Computed values

Within rev-vdW-DF2, the band of the antisymmetric N-C stretch of CH3 bonded to N (mixed with the rock of CH3 bonded to N; one mode per cell) at the reacting site before the step O-Hf(C5H5)(NMe2)(OH)* + H2O → O-Hf(C5H5)(OH)2* + HNMe2 (earlier: HfCp(NMe2)3 binds at O-H and loses NMe2 as HNMe2, then H2O replaces the grafted group's NMe2 with OH, releasing HNMe2) on α-cristobalite SiO2(101) with 4.9 single silanols per nm² (1.6 nm² cell) is found to have an average bond length for the stretching mode of 1.461 angstrom. The band of the symmetric N-H stretch of NH2 bonded to Si (2 modes per cell) at the reacting site before the step N-H* + Hf(NMe2)4 → N-Hf(NMe2)3* + HNMe2 on a-Si₃N₄ with 4.3 NH₂ sites/nm² and 4.3 NH sites/nm² (1.2 nm² surface cell) was studied in PBEsol (remark: one small patch, and a learned potential made the glass), where its average bond length for the stretching mode equals 1.023 angstrom. The band of the O-H stretch of weakly hydrogen-bonded OH bonded to Si (one mode per cell) at the reacting site after the step O-H* + HfCl4 → O-HfCl3* + HCl on OH–Si(111) with one OH on every atop site (1.2 nm² surface cell) was studied in PBEsol (remark: an idealized termination; the product may have lower forms), where its average bond length for the stretching mode equals 0.988 angstrom. The band of the Al-O stretch of O bonded to three Al and Hf (mixed with the Hf-O stretch of O bonded to Al and Hf; symmetric Hf-O stretch of O bonded to three Al and Hf; one mode per cell) at the reacting site after the step HfCl3* → HfCl2* + Cl* (earlier: HfCl4 dissociates at its bond to Cl) on Al₂O₃(0001) (α phase, bare surface) (1.4 nm² surface cell) was studied in PBEsol (remark: other bonds also changed, which the equation doesn't show; the product may have lower forms), where its average bond length for the stretching mode equals 1.860 angstrom. Within r2SCAN+rVV10, the band of the Hf-O stretch of OH bonded to two Hf (mixed with the bend of OH bonded to two Hf; the higher in wavenumber of 2 such; one mode per cell) at the reacting site after the step O-H* + HfBr4 → O-HfBr3* + HBr on hydroxylated (1̄11) surface of monoclinic HfO₂ with 2.3 terminal OH/nm² and 2.3 bridging OH/nm² (1.3 nm² surface cell) (remark: the product may have lower forms) is found to have an average bond length for the stretching mode of 2.048 angstrom and a bond-projected interatomic force constant in Cartesian coordinates of 11.5 eV/Å². The band of the C-H stretch of CH3 bonded to Mo and Si (the lower in wavenumber of 2 such; 2 modes per cell) at the reacting site after the step SiMe3(NMe2) → SiMe3* + NMe2* on bare molybdenum (110) substrate (1.1 nm² surface cell) was studied in r2SCAN+rVV10 (remark: the product may have lower forms), where its average bond length for the stretching mode equals 1.127 angstrom and its bond-projected interatomic force constant in Cartesian coordinates equals 21.1 eV/Å². Within PBEsol, the band of the N-C stretch of CH2 bonded to C and N (mixed with the N-C stretch of CH3 bonded to N; the higher in wavenumber of 2 such; one mode per cell) at the reacting site after the step Ge-H* + Hf(NEtMe)4 → Ge-NEtMe* + HfH(NEtMe)3 on dimerized Ge(100) slab (2×1 reconstruction, one terminal H per dimer atom) (1.3 nm² surface cell) (remark: the product may have lower forms) is found to have an average bond length for the stretching mode of 1.455 angstrom.